Simulation summary

a-SiO2 on a-InGaZnO4 (model 2), Ga atom (bonded to 4 O at 1.75 to 1.94 Å; 3.3 Å from the defect's centre; 4.8 Å into the amorphous InGaZnO4 from the interface) at an O vacancy with added H (charge +3; 2.4 Å into the amorphous InGaZnO4 from the interface) in a stack
functional: r2SCAN ΔSCF on HSE06 geometries
remark: atoms' shifts narrowly missed their lab check; one small model of the interface; includes a wider rearrangement of the stack; an unsure alignment; atoms move off their sites; the passivant doesn't stay bonded at the defect
Ga 2p XPS peak shift toward higher binding energy from the average position inside the amorphous InGaZnO4 before the defect is introduced: 0.69 eV

monoclinic zirconia, substitutional Nb impurity at the Zr site complexed with a substitutional Ga impurity at the Zr site, charge 0, atom: Ga with 6 O at 1.92 to 2.21 Å, part of the defect
functional: PBEsol ΔSCF on r2SCAN geometries
remark: such values missed their lab check, which had only other elements
Ga 2p binding energy minus that of gallium substituting for zirconium in charge state -1: 0.13 eV

amorphous In-Ga-Zn-O (In:Ga:Zn = 4:2:3), Ga atom (neighbours O at 1.82, 1.91 and 1.95 Å; H at 1.57 Å; nearest metal Zn at 2.97 Å; 1.57 Å from the defect) at an O vacancy with one H 2.7 Å away (charge -1; as H on metal; the missing O was bonded to 1 In, 1 Ga and 1 Zn; the metals nearest to the vacant site are Zn at 1.8 Å, In at 1.8 Å, In at 2.8 Å, In at 2.9 Å and Ga at 3.1 Å)
functional: HSE06 ΔSCF on r2SCAN geometries
remark: not checked against measurements; a learned potential made the glass; metals trap two of the electrons, and in HSE06 such forms are almost never as stable as charge +1; without the cell's charged background, about 0.2 eV higher per unit of positive charge
Ga 2p chemical shift in binding energy, referenced to the average of all Ga sites in the defect-free film: 0.06 eV

amorphous In-Ga-Zn-O (In:Ga:Zn = 2:3:1), Ga atom (neighbours O at 1.83, 1.91, 1.92 and 1.99 Å; H at 1.76 Å; nearest metal Ga at 2.93 Å; 1.76 Å from the defect) at an O vacancy holding one H (charge -1; as H on metal; the missing O was bonded to 1 In, 2 Ga and 1 Zn; nearest metals Zn at 1.6 Å, Ga at 2.0 Å, Ga at 2.1 Å, In at 2.5 Å and Ga at 2.9 Å)
functional: r2SCAN ΔSCF
remark: not checked against measurements; a learned potential made the glass; it may ionize in a larger cell; metals trap two of the electrons, and in HSE06 such forms are almost never as stable as charge +1; without the cell's charged background, about 0.2 eV higher per unit of positive charge
Ga 2p chemical shift in binding energy, referenced to the average of all Ga sites in the defect-free film: -0.38 eV

amorphous In-Ga oxide (In:Ga = 1:5), Ga atom (with a share of the trapped electrons; neighbours O at 1.93, 1.98, 2.03 and 2.31 Å; nearest metal In at 2.86 Å; 1.43 Å from the defect) at an O vacancy (charge 0; the missing O was bonded to 1 In and 2 Ga; nearest metals Ga at 1.4 Å, In at 1.7 Å, Ga at 2.6 Å, Ga at 3.5 Å and Ga at 3.5 Å)
functional: LAK ΔSCF on r2SCAN geometries
remark: not checked against measurements; a learned potential made the glass; includes a lasting rearrangement of the glass
Ga 2p chemical shift in binding energy, referenced to the average of all Ga sites in the defect-free film: -0.48 eV

Al0.25Ga0.75N(0001)–Al2O3 interface structure, Ga atom (bonded to 3 N at 1.87 to 1.89 Å and 1 H at 1.91 Å; bonded to the added H; 3.5 Å into the Al0.25Ga0.75N from the interface at the N face (000-1) of Al0.25Ga0.75N) at interstitial H (charge +1; 5.4 Å into the Al0.25Ga0.75N from the interface at the N face (000-1) of Al0.25Ga0.75N) in a stack
functional: HSE06 ΔSCF
remark: atoms' shifts narrowly missed their lab check; one small model of the interface; the glass has partly ordered
Ga 2p CLS vs. the same atom with the defect absent: 1.35 eV

wurtzite GaN in P63mc, Be on Ga's site next to a vacancy of N, charge 0, atom: Ga with 3 N at 1.96 Å, 1.9 Å from the defect
functional: r2SCAN ΔSCF
remark: such values missed their lab check, which had only other elements
change in gallium 2p binding energy from its perfect-crystal value: 0.12 eV
initial-state component of the gallium 2p XPS chemical shift, referenced to the defect-free host: 0.47 eV
ΔEB(Ga 2p) due to final-state effects (vs. the pristine host): -0.35 eV

amorphous In-Ga oxide (In:Ga = 1:1), Ga atom (neighbours O at 1.83, 1.85 and 1.89 Å; H at 1.65 Å; nearest metal Ga at 3.19 Å; 1.64 Å from the defect) at an O vacancy holding one H (charge +1; as H on metal; the missing O was bonded to 1 In and 2 Ga; nearest metals Ga at 1.6 Å, In at 2.2 Å, Ga at 2.8 Å, In at 3.4 Å and Ga at 3.6 Å)
functional: HSE06 ΔSCF on r2SCAN geometries
remark: not checked against measurements; a learned potential made the glass; includes a lasting rearrangement of the glass; without the cell's charged background, about 0.2 eV higher per unit of positive charge
Ga 2p chemical shift in binding energy, referenced to the average of all Ga sites in the defect-free film: 0.57 eV

pseudomorphic Al0.25Ga0.75As on GaAs(001), Ga atom (bonded to 1 Ga at 2.37 Å and 3 As at 2.48 to 2.50 Å; bonded to the added Ga; 6.3 Å into the Al0.25Ga0.75As from the interface) at Ga on As's site (charge -2; 5.0 Å into the Al0.25Ga0.75As from the interface) in a stack
functional: r2SCAN ΔSCF on HSE06 geometries
remark: atoms' shifts narrowly missed their lab check; one small model of the interface; the alloy is an ordered stand-in; includes this model's interface dipole
Ga 2p core-level shift relative to the mean binding energy inside defect-free GaAs: -1.20 eV

amorphous Al2O3 on amorphous InGaZn4O7, Ga atom (bonded to 4 O at 1.82 to 1.90 Å; 3.2 Å from the defect's centre; 3.5 Å into the amorphous InGaZn4O7 from the interface) at an O vacancy with added N (charge +2; spin moment 1 μB; 0.6 Å into the amorphous InGaZn4O7 from the interface) in a stack
functional: HSE06 ΔSCF
remark: atoms' shifts narrowly missed their lab check; one small model of the interface; the mean of any spin-split line; includes a wider rearrangement of the stack
Ga 2p CLS vs. the same atom with the defect absent: 0.17 eV

glassy Ga2O3, Ga atom (neighbours O at 1.85, 1.87, 2.00 and 2.30 Å; H at 1.58 Å; nearest metal Ga at 3.00 Å; 1.58 Å from the defect) at an O vacancy holding two H (charge 0; as two H on metals; the missing O was bonded to 3 Ga; nearest metals Ga at 1.8 Å, Ga at 1.9 Å, Ga at 2.0 Å, Ga at 2.8 Å and Ga at 3.2 Å)
functional: HSE06 ΔSCF on r2SCAN geometries
remark: not checked against measurements; a learned potential made the glass
Ga 2p chemical shift in binding energy, referenced to the average of all Ga sites in the defect-free film: -0.19 eV

amorphous In-Ga oxide (In:Ga = 2:1), Ga atom (neighbours O at 1.91, 1.91, 1.91 and 2.12 Å; H at 1.67 Å; nearest metal In at 3.13 Å; 1.67 Å from the defect) at an O vacancy holding two H (charge 0; as two H on metals; the missing O was bonded to 1 In and 2 Ga; nearest metals Ga at 1.9 Å, Ga at 2.0 Å, In at 2.5 Å, In at 3.1 Å and In at 3.3 Å)
functional: LAK ΔSCF on r2SCAN geometries
remark: not checked against measurements; a learned potential made the glass
Ga 2p chemical shift in binding energy, referenced to the average of all Ga sites in the defect-free film: -0.07 eV